Simulation summary

* chalcopyrite CuBS2: AFQMC on cohesion (with the RPA's size correction) cohesive energy from auxiliary-field quantum Monte Carlo 4.43 eV atom⁻¹, relative correlation contribution to the cohesive energy 44 %
* orthorhombic TaO2F (tantalum dioxyfluoride) (Pnma, No. 62): r2SCAN+rVV10 magnetic moment per atom 0.00 Bohr magnetons per atom